First-principles data

As measured, BaSi2 (orthorhombic, BaSi2 type, Pnma) has a band gap of 1.3 eV (300 K, indirect; one of two listed values).
Q: What does HSE give for cubic barium disilicide in P4₁32, No. 213?
A: The calculated widest gap near the Fermi level is 0.430 eV and the calculated gap between filled and empty levels is 0.430 eV.